{"compound": "AlB4N5", "space_group": "I-4", "system": "under uniaxial strain of +3% in the [001] direction", "method": "HSE06", "cell volume per atom [Å3/atom]": 6.7}